Calculations on NbPd3Al2 in P4/mmm with r2SCAN yield a bandwidth of hyperbolic dispersion of 0.00 eV and an average interband ε₂ between 800 and 2500 nm of 23.
Calculations on ordered MgZr0.5Ti0.5 in P4mm with r2SCAN yield a bandwidth of hyperbolic dispersion of 0.00 eV and an average interband ε₂ between 800 and 2500 nm of 42.
With r2SCAN, we obtain for LaZnGa3 in I4mm a bandwidth of hyperbolic dispersion of 0.00 eV and an average interband ε₂ between 800 and 2500 nm of 44.
Calculations on CaMgPd in P-62m with r2SCAN yield a bandwidth of hyperbolic dispersion of 0.00 eV and an average interband ε₂ between 800 and 2500 nm of 44.